Computed values

| compound | space group | system | method | remark | result |
|---|---|---|---|---|---|
| PbMg2SeTe2 | Imm2 | under uniaxial strain of +2% in the [010] direction | SevenNet-l3i5 (machine-learned potential) | - | energy difference ΔE with respect to the unstrained lattice 1.007 meV atom⁻¹; longitudinal stress in uniaxial tension (+) or compression (−) 0.434 GPa |
| BiCuSeO | P4/nmm | -1% biaxial strain in the (110) plane | PBEsol | - | energy difference ΔE with respect to the unstrained lattice 1.661 meV atom⁻¹; mean in-plane normal stress in the tension-positive convention -1.462 GPa |
| pyrite-type iridium ditelluride | - | uniaxial ε_[111] = +3%, ε⊥ = 0 | PET-MAD-S 1.6 (machine-learned potential) | - | energy difference ΔE with respect to the unstrained lattice 10.07 meV atom⁻¹; longitudinal stress in uniaxial tension (+) or compression (−) 4.545 GPa |
| 27R-silicon carbide | - | under uniaxial strain of +1.2% in the [1-100] direction | PBEsol | - | energy difference ΔE with respect to the unstrained lattice 2.054 meV atom⁻¹; longitudinal stress in uniaxial tension (+) or compression (−) 5.522 GPa |
| Pt3TeSSe4 | - | free-standing 2D crystal, uniaxial Δa/a0 = +0.8%, with a the shortest lattice vector | PBEsol | - | energy difference ΔE with respect to the unstrained lattice 0.515 meV atom⁻¹; uniaxial membrane stress (negative in compression) 0.544 N/m |
| ordered Si0.5Sn0.5 | Cm | (001) in-plane biaxial strain of +1.5% | PBEsol | - | energy difference ΔE with respect to the unstrained lattice 4.167 meV atom⁻¹; mean in-plane normal stress in the tension-positive convention 1.649 GPa |
| antifluorite rubidium sulfide | Fm-3m | (001) in-plane biaxial strain of -3% | PBEsol | - | energy difference ΔE with respect to the unstrained lattice 8.666 meV atom⁻¹; mean in-plane normal stress in the tension-positive convention -1.245 GPa |
| Ti4CN3 | Cmmm | under uniaxial strain of -0.8% in the [001] direction | MACE-MPA-0 (machine-learned potential) | - | energy difference ΔE with respect to the unstrained lattice 0.913 meV atom⁻¹; longitudinal stress in uniaxial tension (+) or compression (−) -3.786 GPa |
| AlB2-type scandium diboride | - | under uniaxial strain of -0.5% in the [1-100] direction | MACE-MPA-0 (machine-learned potential) | - | energy difference ΔE with respect to the unstrained lattice 0.359 meV atom⁻¹; longitudinal stress in uniaxial tension (+) or compression (−) -2.292 GPa |
| BaSrHfSnO6 | F-43m | -0.75% uniaxial strain along [110] | PET-OMat-S (machine-learned potential) | - | energy difference ΔE with respect to the unstrained lattice 0.548 meV atom⁻¹; longitudinal stress in uniaxial tension (+) or compression (−) -1.654 GPa |
| PbBi | C2/m | under biaxial strain of +1.6% in the (001) plane, other dimensions fixed | PET-OMAD-S (machine-learned potential) | doubtful: it relaxed to a cell whose proportions differ from the given one's by over 8% | energy difference ΔE with respect to the unstrained lattice 5.051 meV atom⁻¹; mean in-plane normal stress in the tension-positive convention 1.454 GPa |
| Ge7Si5 | Cm | +1.5% shear, axes [001] and [010] | PBEsol | - | energy difference ΔE with respect to the unstrained lattice 0.759 meV atom⁻¹; stress in shear 0.748 GPa |
| LiCuIn2Se4 | I-4 | (001) in-plane biaxial strain of -2.4% | PET-OMAD-S (machine-learned potential) | - | energy difference ΔE with respect to the unstrained lattice 4.246 meV atom⁻¹; mean in-plane normal stress in the tension-positive convention -1.178 GPa |
| K4SrSe2F2 | P4/mmm | under uniaxial strain of +1.2% in the [001] direction | PBE+D3(BJ) | - | energy difference ΔE with respect to the unstrained lattice -0.066 meV atom⁻¹; longitudinal stress in uniaxial tension (+) or compression (−) 0.052 GPa |
| ordered Ge0.625Si0.375 | P3m1 | (0001) in-plane biaxial strain of +1.5% | PBE | - | energy difference ΔE with respect to the unstrained lattice 5.448 meV atom⁻¹; mean in-plane normal stress in the tension-positive convention 2.526 GPa |
| ordered In0.5Ga0.25Al0.25Sb | R3m | under biaxial strain of +3% in the (0001) plane, other dimensions fixed | PET-OMat-S (machine-learned potential) | - | energy difference ΔE with respect to the unstrained lattice 17.04 meV atom⁻¹; mean in-plane normal stress in the tension-positive convention 2.570 GPa |
| NiAuAg6In4 | Cm | (010) in-plane biaxial strain of -1% | PET-OMAD-S (machine-learned potential) | - | energy difference ΔE with respect to the unstrained lattice 1.447 meV atom⁻¹; mean in-plane normal stress in the tension-positive convention -1.335 GPa |
| B20 RuGe | P213 | -3% biaxial strain in the (001) plane | PBEsol | - | energy difference ΔE with respect to the unstrained lattice 21.84 meV atom⁻¹; mean in-plane normal stress in the tension-positive convention -8.433 GPa |
| CdHg2Zn3O6 | Cm | (100) in-plane biaxial strain of +3% | PBEsol | - | energy difference ΔE with respect to the unstrained lattice 7.685 meV atom⁻¹; mean in-plane normal stress in the tension-positive convention 3.022 GPa |
| Na4CaCS | P-6m2 | +3% shear strain between [11-20] and [0001] | PBEsol | - | energy difference ΔE with respect to the unstrained lattice 0.542 meV atom⁻¹; stress in shear 0.269 GPa |
| MgScAlO4 | R3m | -1.6% uniaxial strain along [11-20] | PBE | - | energy difference ΔE with respect to the unstrained lattice 1.774 meV atom⁻¹; longitudinal stress in uniaxial tension (+) or compression (−) -3.211 GPa |
| Ba3TaTi2O9 | P4/mmm | uniaxial ε_[110] = +3%, ε⊥ = 0 | PBE | - | energy difference ΔE with respect to the unstrained lattice 10.39 meV atom⁻¹; longitudinal stress in uniaxial tension (+) or compression (−) 8.274 GPa |
| ordered AlSe0.5S0.5 | P-6m2 | under biaxial strain of +2.4% in the (0001) plane, other dimensions fixed | PBE+D3(BJ) | - | energy difference ΔE with respect to the unstrained lattice 9.905 meV atom⁻¹; mean in-plane normal stress in the tension-positive convention 2.802 GPa |
| ordered In0.5Ga0.5As0.5Sb0.5 | Pmm2 | (100) in-plane biaxial strain of -2.4% | PBEsol | - | energy difference ΔE with respect to the unstrained lattice 11.13 meV atom⁻¹; mean in-plane normal stress in the tension-positive convention -2.540 GPa |